Computed values

LDA gives titanium hafnium boride (TiHf2B6) (P6/mmm) a DOS within ~0.2 eV of EF of 0.097 states/eV per atom.

OFR2 gives intermetallic Ta3Ru (Immm) a DOS within ~0.2 eV of EF of 0.532 states/eV per atom and an average Fermi velocity of 5.042 10⁵ m/s.

OFR2 predicts that Au3SnBi2 (I4/mmm) has a DOS within ~0.2 eV of EF of 0.463 states/eV per atom.

r²SCAN predicts that Hf2Ti2CN (Pm) has a DOS within ~0.2 eV of EF of 0.491 states/eV per atom, an orientationally averaged unscreened plasma frequency of 3.880 eV and a bulk resistivity × MFP, directional mean of 13.69 10⁻¹⁶ Ω m².

LDA gives yttrium gallium nitride (Y4Ga2N) (I4/mmm) a DOS within ~0.2 eV of EF of 0.473 states/eV per atom.

GGA-PBEsol gives titanium zinc indium nitride (Ti4ZnInN2) (P-6m2) (-2% uniaxial strain along [1-100]) a DOS within ~0.2 eV of EF of 0.478 states/eV per atom, a strain energy of 3.971 meV per atom and a longitudinal stress in uniaxial tension (+) or compression (−) of -4.987 GPa.

HSE predicts that NiAs-type ScTe has a DOS within ~0.2 eV of EF of 0.517 states/eV per atom.

LDA gives PbGe3Si (Imm2) a DOS within ~0.2 eV of EF of 0.110 states/eV per atom.